Simulation summary

Formula; System; Method; Normal translational energy En of Br at time 16.19 fs [eV]; Normal translational energy En of Br at time 31.59 fs [eV]; Normal translational energy En of Br at time 51.39 fs [eV]; Normal translational energy En of Br at time 77.79 fs [eV]; Normal translational energy En of Br at time 106.39 fs [eV]; Normal translational energy En of Br at time 141.59 fs [eV]
surface obtained by adding 1.7 HBr units per nm² to clean Si(100) with p(2×2) dimer buckling; recoil ejection of Br from the surface, kick along the outward normal to the Br atom, which has 1 Br-Si bond to the surface and is outermost, 1.18 nm² cell at 0 K, one trajectory after a recoil of 5.03 eV; r²SCAN molecular dynamics; 4.19; 3.17; 2.16; 1.32; 0.96; 0.76